First-principles data

K₂CoPdF₆ [P4/mmm] (element: Pd) was studied in r²SCAN+U+V, where its mean Hubbard parameter U from r2SCAN linear-response calculations equals 5.23 eV and its r2SCAN linear-response inter-site V averaged over the ligands equals 1.58 eV.

Mn₃W₂Cl₁₂ [P31m] (element: W) was studied in r²SCAN+U+V, where its mean Hubbard parameter U from r2SCAN linear-response calculations equals 2.83 eV and its r2SCAN linear-response inter-site V averaged over the ligands equals 0.12 eV.

Within r²SCAN+U+V, copper(II) oxide [P4₂/mmc] (element: Cu) is found to have a mean Hubbard parameter U from r2SCAN linear-response calculations of 7.09 eV and a r2SCAN linear-response inter-site V averaged over the ligands of 0.78 eV.

Within r²SCAN+U+V, K2NiPdF6 [P4/mmm] (element: Pd) is found to have a mean Hubbard parameter U from r2SCAN linear-response calculations of 5.01 eV and a r2SCAN linear-response inter-site V averaged over the ligands of 1.49 eV.

FeB2O3F2 [Cm] (element: Fe) was studied in r²SCAN+U+V, where its mean Hubbard parameter U from r2SCAN linear-response calculations equals 6.27 eV and its r2SCAN linear-response inter-site V averaged over the ligands equals 0.98 eV.

ZnMnF4 [I41md] (element: Mn) was studied in r²SCAN+U+V, where its mean Hubbard parameter U from r2SCAN linear-response calculations equals 4.83 eV and its r2SCAN linear-response inter-site V averaged over the ligands equals 1.21 eV.

Within r²SCAN+U+V, CoWCl₅ [C2/m] (element: W) is found to have a mean Hubbard parameter U from r2SCAN linear-response calculations of 2.88 eV and a r2SCAN linear-response inter-site V averaged over the ligands of 0.20 eV.

CrVCl₄ [C2/c] (element: V) was studied in r²SCAN+U+V, where its mean Hubbard parameter U from r2SCAN linear-response calculations equals 4.90 eV and its r2SCAN linear-response inter-site V averaged over the ligands equals 0.16 eV.